Computed values

Si, substitutional Pt impurity next to a F interstitial, N↑ − N↓ equivalent to 0 μB at q = +1 and 1 μB at q = 0, higher-lying local minimum at q = +1; HISS (remark: such values missed their lab check); emission linewidth at 0 K for electron capture by the +1 charge state 0.12 eV; luminescence band width at 0 K for capture of a hole by the defect with charge 0 0.13 eV
4H-SiC (P63mc, no. 186), As dopant on a Si site next to a vanadium dopant on a Si site, at the h site of Si and the k site of Si, spin moment 1 μB in charge state +1 and 2 μB in charge state 0; r2SCAN meta-GGA (remark: such values missed their lab check); emission linewidth at 0 K for electron capture by the +1 charge state 0.39 eV; luminescence band width at 0 K for capture of a hole by the defect with charge 0 0.39 eV